BaNCSCl in P21/m by HSE06@PBE -> calculated minimum direct band gap 5.357 eV
Zn2SeTe in R3m by MACE-MPA-0 (machine-learned potential) -> compression modulus 49 GPa
Pb2SnS2Se in Imm2, +2% uniaxial strain along [100] by DFT (LDA) -> elastic strain energy 2.141 meV per atom, uniaxial stress (tension positive) 1.386 GPa
alpha-PbO2-type titanium dioxide, +1% biaxial strain in the (010) plane, other dimensions held by DFT (PBEsol) -> average nearest-neighbor distance ⟨d_NN⟩ 1.881 Å, minimum first-shell coordination distance d_min of Ti 1.881 Å, longest center-to-vertex distance in the Ti coordination polyhedron 2.097 Å